ErNiIr (013) surface in Imma, #74, spin-unpolarized by r2SCAN => work function 3.85 eV
HfBi in Cmcm, (010) surface by r2SCAN => work function 4.28 eV